Simulation summary

Within Stillinger-Weber (force field), monoclinic HgZn2SSe2 in Cm is found to have a volume of 23.5 Å³/atom.
trigonal Hf3ZrC2S2 in P3m1 was studied in DFT (PBEsol), where its volume equals 14.6 Å³/atom.
Within DFT (r2SCAN), PdPtB2 in I-4m2 (at 4.5 GPa) is found to have a volume of 13.2 Å³/atom.
orthorhombic ScRhZnAu in Pmmm was studied in DFT (PBEsol), where its volume equals 15.6 Å³/atom.
Within hybrid DFT (HSE06), orthorhombic ScAgGa in Imm2 is found to have a volume of 18.7 Å³/atom.
Within SevenNet-l3i5 (machine-learned potential), tetragonal ordered Sc0.75In0.25N in I4/mmm (at p = 1.5 GPa) is found to have a volume of 11.9 Å³/atom.
monoclinic Li2Sn2Se3 in C2/m was studied in optB88-vdW, where its volume equals 25.4 Å³/atom.
Within DFT (r2SCAN), orthorhombic MgHg2ZnTe4 in Pmm2 is found to have a volume of 33.2 Å³/atom.
Ti3Mo3Ge2Si in P-62m was studied in DFT (PBEsol), where its volume equals 15.1 Å³/atom.
Sc2AsS in R-3m was studied in DFT (r2SCAN), where its volume equals 19.1 Å³/atom.
Within r²SCAN+rVV10, HfRuFeSi in Imm2 is found to have a volume of 13.5 Å³/atom.
Within PET-OMat-S (machine-learned potential), orthorhombic In3AlPAs3 in Pmm2 (at p = 2 GPa) is found to have a volume of 26.2 Å³/atom.
Within DFT (PBEsol), tetragonal HfNbCN in P4/mmm is found to have a volume of 11.2 Å³/atom.
Within DFT (LDA), monoclinic Sb2Se2ICl in C2/m is found to have a volume of 28.8 Å³/atom.
Within BEEF-vdW, Mn2Ni3Cu in P4/mmm is found to have a volume of 11.8 Å³/atom.
Within DFT (PBEsol), SnSi3 in R-3m (+1.5% biaxial strain in the (0001) plane) is found to have a volume of 23.9 Å³/atom.